crystal & space group & system & method & remark & result & experiment \\
\hline
VPd3 & Pm-3m & Pb substituting for V, 1 in 8 & MS-B86bl & not the ground state & electronic density of states near the Fermi level (within about 0.4 eV) 0.840 states/eV per atom; DOS spin polarization near E$_{F}$ 58.39 %; total spin magnetic moment of the cell 8.957 μ_B; largest single-site spin moment (m$_{max}$) 1.631 μ_B & - \\
PuPt & #63 & - & PBEsol+SOC & - & net magnetic moment μ 2.41 μB per atom & saturation moment per atom = 0.1 μB (CrB type, approximate, magnetization) \\
In$_{4}$Sb$_{3}$AsSn$_{4}$S$_{4}$ & #160 & - & PBEsol & - & formation energy -0.20 eV atom⁻¹ & - \\
Mg$_{4}$CuO$_{5}$(110) surface & #139 & film thickness 8.4 Å & r2SCAN & - & specific surface energy 0.95 J/m2 & - \\
MoRh2Al & P4/mmm & (110) surface, 7.9 Å film & PBEsol & - & electron work function 4.74 eV & - \\
Zr$_{2}$TaSnSe$_{8}$ & - & neutral Se-site vacancy (site 4 of 8) in a sheet, 36-atom supercell, elemental reference states & HSE06 & doubtful: it includes the strain energy of another functional's geometry & formation energy 2.08 eV & - \\
Y$_{8}$CTe$_{3}$S$_{3}$ & #166 & neutral Te-site vacancy, simulation box of 30 atoms & PBEsol & - & electronic density of states near the Fermi level (within about 0.4 eV) 0.486 states/eV per atom & - \\
Ta$_{2}$IrAl$_{3}$ & #194 & neutral Ir-site vacancy, simulation box of 36 atoms & r2SCAN & - & mean outward displacement of first-shell atoms from the defect site -0.121 Å; max. displacement of host atoms 0.147 Å & - \\